Computed values

crystal, system, functional, remark, result
"anatase TiO2:F (I41/amd) with F_O on 3.12% of O sites, 1.8×10²¹ cm⁻³", "regularly spaced neutral dopants, constrained to the pristine r2SCAN cell, no SO coupling", HSE06 on r2SCAN geometries, not checked against measurements, "ΔE_V on doping (host-core aligned) -0.103 eV; unfolded spectral weight of the valence band maximum 95 %; F character of the VBM 0.1 %; conduction-band shift ΔE_c relative to the undoped crystal, aligned at the host cores -0.108 eV; CBM spectral weight 98 %; projection of the CBM state onto F 0.0 %"
SnO2 (P42/mnm) with Se on 3.12% of the O sites (1.7×10²¹ cm⁻³), "periodic array of neutral dopants, at the undoped r2SCAN lattice, site symmetry m, no spin-orbit coupling", HSE06 on r2SCAN geometries, "not checked against measurements; another form is close in energy, and other methods may prefer it", "ΔE_V on doping (host-core aligned) -0.136 eV; unfolded spectral weight of the valence band maximum 81 %; Se character of the VBM 1.3 %; conduction-band shift ΔE_c relative to the undoped crystal, aligned at the host cores 0.173 eV; CBM spectral weight 94 %; projection of the CBM state onto Se 3.0 %"
"HfS2 (P-3m1) with Ta replacing 4.17% of the Hf atoms, i.e. 6.2×10²⁰ Ta atoms per cm³", "bulk layered crystal, periodic neutral dopants, undoped r2SCAN+rVV10 lattice, site symmetry -3m, no SOC", TASK on r2SCAN+rVV10 geometries, "not checked against measurements; another form is close in energy, and other methods may prefer it", "ΔE_V on doping (host-core aligned) -0.004 eV; unfolded spectral weight of the valence band maximum 100 %; Ta character of the VBM 0.1 %; VB edge exchange splitting (minority spin minus majority spin) 0.001 eV; conduction-band shift ΔE_c relative to the undoped crystal, aligned at the host cores -0.053 eV; CBM spectral weight 64 %"
InSb (F-43m) at a substitutional N doping level of 2.3×10²⁰ cm⁻³ (Sb-site dopant fraction x = 1.56%), "periodic doping, neutral charge state, lattice vectors held at pristine r2SCAN+rVV10 values, SOC off", r²SCAN, not checked against measurements; the doped cell's gap is inverted; the doped cell is a semimetal, "ΔE_V on doping (host-core aligned) -0.018 eV; unfolded spectral weight of the valence band maximum 96 %; N character of the VBM 0.5 %; conduction-band shift ΔE_c relative to the undoped crystal, aligned at the host cores -0.395 eV; CBM spectral weight 58 %; projection of the CBM state onto N 3.1 %"
anatase TiO2 (I41/amd) with Sn on 3.12% of the Ti sites (9.1×10²⁰ cm⁻³), "periodic array of neutral dopants, at the undoped r2SCAN lattice, no spin-orbit coupling", TASK on r2SCAN geometries, not checked against measurements, "ΔE_V on doping (host-core aligned) -0.009 eV; unfolded spectral weight of the valence band maximum 99 %; Sn character of the VBM 0.1 %; conduction-band shift ΔE_c relative to the undoped crystal, aligned at the host cores 0.046 eV; CBM spectral weight 92 %; projection of the CBM state onto Sn 0.0 %"
cubic SrTiO3 (Pm-3m) with W/(W+Ti) = 3.7% (6.2×10²⁰ cm⁻³), "regularly spaced neutral dopants, constrained to the pristine r2SCAN cell, no SO coupling", r²SCAN, not checked against measurements, "ΔE_V on doping (host-core aligned) -0.072 eV; unfolded spectral weight of the valence band maximum 99 %; W character of the VBM 0.0 %; conduction-band shift ΔE_c relative to the undoped crystal, aligned at the host cores -0.046 eV; CBM spectral weight 70 %; projection of the CBM state onto W 13 %"
"S-substituted Si3Ge (P-4m2, 6.25% of Ge atoms replaced, dopant density 7.5×10²⁰ cm⁻³)", "ordered-alloy model without spin-orbit coupling, periodic arrangement of neutral dopant atoms, undoped bulk r2SCAN cell dimensions", r²SCAN, not checked against measurements; its carriers are neither clearly free nor bound, ΔE_V on doping (host-core aligned) -0.108 eV; unfolded spectral weight of the valence band maximum 95 %; S character of the VBM 1.8 %
ZnO (space group P63mc) doped with 2.6×10²¹ cm⁻³ As (6.25% of the Zn sublattice), "neutral dopants repeated periodically, r2SCAN lattice constants of the undoped host, site symmetry m (C_s), SOC neglected", HSE06 on r2SCAN geometries, not checked against measurements, "ΔE_V on doping (host-core aligned) -0.029 eV; unfolded spectral weight of the valence band maximum 68 %; As character of the VBM 0.7 %; conduction-band shift ΔE_c relative to the undoped crystal, aligned at the host cores 0.245 eV; CBM spectral weight 79 %; projection of the CBM state onto As 6.9 %"
GaSb (F-43m) with Sn on 1.56% of the Ga sites (2.7×10²⁰ cm⁻³), "periodic array of neutral dopants, at the undoped r2SCAN+rVV10 lattice, no spin-orbit coupling", r²SCAN, not checked against measurements, "ΔE_V on doping (host-core aligned) -0.022 eV; unfolded spectral weight of the valence band maximum 100 %; Sn character of the VBM 0.3 %; conduction-band shift ΔE_c relative to the undoped crystal, aligned at the host cores -0.037 eV; CBM spectral weight 93 %; projection of the CBM state onto Sn 2.5 %"
"wurtzite CdS (P6₃mc) in which 1.39% of the Cd sites hold In, a dopant density of 2.8×10²⁰ cm⁻³", "periodic doping, neutral charge state, lattice vectors held at pristine r2SCAN+rVV10 values, SOC off", TASK on r2SCAN geometries, not checked against measurements, "ΔE_V on doping (host-core aligned) -0.019 eV; unfolded spectral weight of the valence band maximum 99 %; In character of the VBM 0.0 %; conduction-band shift ΔE_c relative to the undoped crystal, aligned at the host cores -0.089 eV; CBM spectral weight 95 %; projection of the CBM state onto In 4.6 %"
2H-phase WS2 (P63/mmc) with 2.08% Sb-for-S substitution (dopant concentration 7.7×10²⁰ cm⁻³), "layered bulk, neutral dopants in a periodic supercell, undoped r2SCAN+rVV10 lattice parameters, without SOC", HSE06 on r2SCAN+rVV10 geometries, not checked against measurements, "ΔE_V on doping (host-core aligned) 0.118 eV; unfolded spectral weight of the valence band maximum 97 %; Sb character of the VBM 2.7 %; conduction-band shift ΔE_c relative to the undoped crystal, aligned at the host cores 0.006 eV; CBM spectral weight 97 %; projection of the CBM state onto Sb 1.4 %"
"Mg-substituted GaAlAs2 (P-4m2, 3.12% of Ga atoms replaced, dopant density 3.4×10²⁰ cm⁻³)", "ordered-alloy model without spin-orbit coupling, periodic arrangement of neutral dopant atoms, undoped bulk r2SCAN cell dimensions", LAK on r2SCAN geometries, not checked against measurements, "ΔE_V on doping (host-core aligned) 0.041 eV; unfolded spectral weight of the valence band maximum 96 %; Mg character of the VBM 0.4 %; conduction-band shift ΔE_c relative to the undoped crystal, aligned at the host cores 0.043 eV; CBM spectral weight 94 %; projection of the CBM state onto Mg 0.1 %"
InAs (F-43m) with 6.25% of the As atoms replaced by N (1.1×10²¹ cm⁻³), "periodic doping, neutral charge state, lattice vectors held at pristine r2SCAN+rVV10 values, SOC off", HSE06 on r2SCAN geometries, not checked against measurements; the doped cell's gap is inverted; the doped cell is a semimetal, "ΔE_V on doping (host-core aligned) -0.060 eV; unfolded spectral weight of the valence band maximum 91 %; N character of the VBM 2.6 %; conduction-band shift ΔE_c relative to the undoped crystal, aligned at the host cores -0.508 eV; CBM spectral weight 85 %; projection of the CBM state onto N 4.2 %"
GaSb (F-43m) at a substitutional Se doping level of 2.7×10²⁰ cm⁻³ (Sb-site dopant fraction x = 1.56%), "periodic doping, neutral charge state, lattice vectors held at pristine r2SCAN+rVV10 values, SOC off", r²SCAN, not checked against measurements, "ΔE_V on doping (host-core aligned) -0.037 eV; unfolded spectral weight of the valence band maximum 98 %; Se character of the VBM 0.5 %; conduction-band shift ΔE_c relative to the undoped crystal, aligned at the host cores -0.240 eV; CBM spectral weight 50 %; projection of the CBM state onto Se 3.9 %"
Ge (Fd-3m) with Zn on 0.781% of the Ge sites (3.4×10²⁰ cm⁻³), "periodic array of neutral dopants, at the undoped r2SCAN lattice, no spin-orbit coupling, conduction band edge taken at L", r²SCAN, not checked against measurements, "ΔE_V on doping (host-core aligned) 0.127 eV; unfolded spectral weight of the valence band maximum 89 %; Zn character of the VBM 3.0 %; conduction-band shift ΔE_c relative to the undoped crystal, aligned at the host cores 0.041 eV; CBM spectral weight 97 %; projection of the CBM state onto Zn 0.2 %"
InSb (F-43m) at a substitutional Se doping level of 4.5×10²⁰ cm⁻³ (Sb-site dopant fraction x = 3.12%), "periodic doping, neutral charge state, lattice vectors held at pristine r2SCAN+rVV10 values, SOC off", HSE06 on r2SCAN geometries, not checked against measurements, "ΔE_V on doping (host-core aligned) -0.067 eV; unfolded spectral weight of the valence band maximum 97 %; Se character of the VBM 1.0 %; conduction-band shift ΔE_c relative to the undoped crystal, aligned at the host cores -0.194 eV; CBM spectral weight 89 %; projection of the CBM state onto Se 2.0 %"
InGaZnO4 (R3m) with Sc on 11.1% of the In sites (1.4×10²¹ cm⁻³), "crystal with Ga and Zn in separate layers, periodic array of neutral dopants, at the undoped r2SCAN lattice, no spin-orbit coupling", LAK on r2SCAN geometries, not checked against measurements, "ΔE_V on doping (host-core aligned) 0.001 eV; unfolded spectral weight of the valence band maximum 99 %; Sc character of the VBM 0.1 %; conduction-band shift ΔE_c relative to the undoped crystal, aligned at the host cores 0.123 eV; CBM spectral weight 98 %; projection of the CBM state onto Sc 0.9 %"
GaP (F-43m) with In on 3.12% of the Ga sites (7.7×10²⁰ cm⁻³), "periodic array of neutral dopants, at the undoped r2SCAN lattice, no spin-orbit coupling", LAK on r2SCAN geometries, not checked against measurements, "ΔE_V on doping (host-core aligned) 0.015 eV; unfolded spectral weight of the valence band maximum 99 %; In character of the VBM 1.3 %; conduction-band shift ΔE_c relative to the undoped crystal, aligned at the host cores 0.021 eV; CBM spectral weight 97 %; projection of the CBM state onto In 1.8 %"
SiGe (F-43m) with 6.25% of the Si atoms replaced by Se (1.5×10²¹ cm⁻³), "ordered alloy, periodic dopants (q = 0, site sym. -43m), undoped r2SCAN cell, w/o SOC", TASK on r2SCAN geometries, not checked against measurements; its carriers are neither clearly free nor bound, ΔE_V on doping (host-core aligned) -0.203 eV; unfolded spectral weight of the valence band maximum 93 %; Se character of the VBM 4.0 %
"Si:O (Fd-3m, 3.12 at.% substitutional, N_O = 1.5×10²¹ cm⁻³)", "ordered uncharged dopants of point symmetry mm2, r2SCAN-optimized lattice of the undoped material, spin-orbit effects ignored", TASK on r2SCAN geometries, not checked against measurements; the host is distorted throughout the cell, "ΔE_V on doping (host-core aligned) -0.157 eV; unfolded spectral weight of the valence band maximum 70 %; O character of the VBM 1.9 %; conduction-band shift ΔE_c relative to the undoped crystal, aligned at the host cores 0.030 eV; CBM spectral weight 89 %; projection of the CBM state onto O 1.5 %"
Zn2SnO4 (P4122) with 12.5% Ge substitution for Zn (3.1×10²¹ cm⁻³), "periodic neutral impurity centers of point group 2, first coordination shell of 4 O, pristine r2SCAN lattice vectors, non-SOC calculation", r²SCAN, "not checked against measurements; another form is close in energy, and other methods may prefer it", ΔE_V on doping (host-core aligned) -0.029 eV; unfolded spectral weight of the valence band maximum 92 %; Ge character of the VBM 0.2 %
Zn2SnO4 (P4122) with 12.5% Sb substitution for Sn (1.5×10²¹ cm⁻³), "regularly spaced neutral dopants, constrained to the pristine r2SCAN cell, no SO coupling", HSE06 on r2SCAN geometries, not checked against measurements, "ΔE_V on doping (host-core aligned) -0.060 eV; unfolded spectral weight of the valence band maximum 99 %; Sb character of the VBM 0.1 %; conduction-band shift ΔE_c relative to the undoped crystal, aligned at the host cores -0.301 eV; CBM spectral weight 98 %; projection of the CBM state onto Sb 6.2 %"
2H-MoS2 (P63/mmc) with V on 3.12% of the Mo sites (5.8×10²⁰ cm⁻³), "bulk layered crystal, periodic array of neutral dopants, at the undoped r2SCAN+rVV10 lattice, no spin-orbit coupling", r2SCAN on r2SCAN+rVV10 geometries, not checked against measurements, "ΔE_V on doping (host-core aligned) 0.069 eV; unfolded spectral weight of the valence band maximum 97 %; V character of the VBM 4.9 %; conduction-band shift ΔE_c relative to the undoped crystal, aligned at the host cores 0.031 eV; CBM spectral weight 98 %; projection of the CBM state onto V 1.3 %"
InGaZnO4 (R3m) with P on 11.1% of the Ga sites (1.4×10²¹ cm⁻³), "crystal with Ga and Zn in separate layers, periodic array of neutral dopants, at the undoped r2SCAN lattice, site symmetry m, no spin-orbit coupling", r²SCAN, "not checked against measurements; another form is close in energy, and other methods may prefer it", "ΔE_V on doping (host-core aligned) -0.105 eV; unfolded spectral weight of the valence band maximum 94 %; P character of the VBM 0.1 %; conduction-band shift ΔE_c relative to the undoped crystal, aligned at the host cores -0.189 eV; CBM spectral weight 96 %; projection of the CBM state onto P 1.9 %"
cubic SrTiO3 (Pm-3m) with F/(F+O) = 1.23% (6.2×10²⁰ cm⁻³), "regularly spaced neutral dopants, constrained to the pristine r2SCAN cell, no SO coupling", r²SCAN, not checked against measurements; forms that distort the whole host were lower, "ΔE_V on doping (host-core aligned) -0.037 eV; unfolded spectral weight of the valence band maximum 99 %; F character of the VBM 0.1 %; conduction-band shift ΔE_c relative to the undoped crystal, aligned at the host cores 0.042 eV; CBM spectral weight 99 %; projection of the CBM state onto F 0.0 %"
α-Ga2O3 (R-3c) doped with In on 1.56% of the Ga sites (6.5×10²⁰ cm⁻³), "regularly spaced neutral dopants, constrained to the pristine r2SCAN cell, no SO coupling", r²SCAN, not checked against measurements, "ΔE_V on doping (host-core aligned) -0.002 eV; unfolded spectral weight of the valence band maximum 99 %; In character of the VBM 0.8 %; conduction-band shift ΔE_c relative to the undoped crystal, aligned at the host cores 0.002 eV; CBM spectral weight 100 %; projection of the CBM state onto In 1.5 %"
SiGe (F-43m) at a substitutional Be doping level of 7.3×10²⁰ cm⁻³ (Si-site dopant fraction x = 3.12%), "ordered-alloy model without spin-orbit coupling, periodic arrangement of neutral dopant atoms, undoped bulk r2SCAN cell dimensions", HSE06 on r2SCAN geometries, not checked against measurements, "ΔE_V on doping (host-core aligned) 0.226 eV; unfolded spectral weight of the valence band maximum 95 %; Be character of the VBM 3.0 %; conduction-band shift ΔE_c relative to the undoped crystal, aligned at the host cores 0.090 eV; CBM spectral weight 99 %; projection of the CBM state onto Be 0.4 %"
AlAs (F-43m) at a substitutional Sn doping level of 6.8×10²⁰ cm⁻³ (Al-site dopant fraction x = 3.12%), "regularly spaced neutral dopants, constrained to the pristine r2SCAN cell, no SO coupling", r²SCAN, not checked against measurements; its carriers are neither clearly free nor bound, "ΔE_V on doping (host-core aligned) -0.032 eV; unfolded spectral weight of the valence band maximum 99 %; Sn character of the VBM 0.9 %; conduction-band shift ΔE_c relative to the undoped crystal, aligned at the host cores -0.046 eV; CBM spectral weight 99 %; projection of the CBM state onto Sn 5.2 %"
"Cd-substituted InAlP2 (P-4m2, 6.25% of Al atoms replaced, dopant density 6.8×10²⁰ cm⁻³)", "ordered-alloy model without spin-orbit coupling, periodic arrangement of neutral dopant atoms, undoped bulk r2SCAN cell dimensions", LAK on r2SCAN geometries, not checked against measurements, "ΔE_V on doping (host-core aligned) 0.078 eV; unfolded spectral weight of the valence band maximum 93 %; Cd character of the VBM 2.1 %; conduction-band shift ΔE_c relative to the undoped crystal, aligned at the host cores 0.059 eV; CBM spectral weight 97 %; projection of the CBM state onto Cd 1.0 %"
"Be-substituted InAlP2 (P-4m2, 6.25% of Al atoms replaced, dopant density 6.8×10²⁰ cm⁻³)", "ordered-alloy model without spin-orbit coupling, periodic arrangement of neutral dopant atoms, undoped bulk r2SCAN cell dimensions", LAK on r2SCAN geometries, not checked against measurements, "ΔE_V on doping (host-core aligned) 0.082 eV; unfolded spectral weight of the valence band maximum 99 %; Be character of the VBM 0.5 %; conduction-band shift ΔE_c relative to the undoped crystal, aligned at the host cores 0.067 eV; CBM spectral weight 100 %; projection of the CBM state onto Be 0.5 %"
"HfS2 (P-3m1) with N replacing 1.04% of the S atoms, i.e. 3.1×10²⁰ N atoms per cm³", "layered bulk, neutral dopants in a periodic supercell, undoped r2SCAN+rVV10 lattice parameters, without SOC", TASK on r2SCAN+rVV10 geometries, not checked against measurements, "ΔE_V on doping (host-core aligned) 0.014 eV; unfolded spectral weight of the valence band maximum 96 %; N character of the VBM 0.2 %; conduction-band shift ΔE_c relative to the undoped crystal, aligned at the host cores 0.026 eV; CBM spectral weight 93 %; projection of the CBM state onto N 0.0 %"
AlP (F-43m) with Cd on 3.12% of the Al sites (7.6×10²⁰ cm⁻³), "periodic array of neutral dopants, at the undoped r2SCAN lattice, no spin-orbit coupling", TASK on r2SCAN geometries, not checked against measurements, "ΔE_V on doping (host-core aligned) 0.176 eV; unfolded spectral weight of the valence band maximum 76 %; Cd character of the VBM 6.6 %; conduction-band shift ΔE_c relative to the undoped crystal, aligned at the host cores 0.063 eV; CBM spectral weight 98 %; projection of the CBM state onto Cd 1.5 %"